We ran DFT-PBEsol on an Ir dopant on a Nb site in Nb3S4 (P6_3/m) (1 of 12 replaced) and found that its N(E) within ~0.4 eV of E_F is 0.420 states/eV per atom. When Au substituting for Hg in AgHg2AlTe4 (I-42m) (1 in 8) is calculated with TASK (remark: doubtful), the net spin magnetisation per cell is 0.256 μ_B and the maximum local spin moment is 0.039 μ_B.